| compound | symmetry | case | theory | remark | electron effective mass m* [mₑ] |
|---|---|---|---|---|---|
| ScGe$_{2}$BiTe$_{5}$ | P3m1 | - | GLLB-SC | - | 0.29 |
| CsCu2P | I41/amd | at 1 GPa | GGA-PBEsol | - | 0.39 |
| Ba$_{2}$Sc$_{2}$O$_{5}$ | P4/mmm | at 3 GPa | HSE | - | 0.71 |
| CdHg5S5Se | P3m1 | - | HSE | - | 0.05 |
| CH$_{3}$Cl$_{3}$Sn | Pnma | at 6 GPa | rVV10 | - | 0.62 |
| MgZn$_{3}$SeTe$_{3}$ | P3m1 | - | PBEsol+D3(BJ) | - | 0.11 |
| HfO$_{2}$ (hafnium oxide) | Pbca | - | GGA-PBEsol | - | 0.90 |
| BeZn$_{3}$TeS$_{3}$ | Amm2 | - | BEEF-vdW | - | 0.19 |
| Cs2CaCd2S4 | C2/m | - | r2SCAN+SOC | - | 0.31 |
| MgZn$_{2}$HgSe$_{4}$ | Aem2 | - | GGA-PBEsol | - | 0.08 |
| C32H34N2O2S2 | P-1 | at 1.5 GPa | r2SCAN+D3(BJ) | doubtful | 2.08 |
| B$_{2}$PAs | R3m | - | GGA-PBEsol | - | 0.30 |